Calculated properties

Formula & System & Theory & Remark & V-O internuclear distance across the new bond in the optimized product structure [Å] \\
\hline
low-cristobalite SiO$_2$(101) with 4.9 single silanol groups per square nanometre & reaction O-H* + VCp2 → O-V(C5H5)* + CpH (first ligand exchange), 1.63 nm² simulation cell & r2SCAN+rVV10 & a second program differs on some of this step's energies & 1.87 \\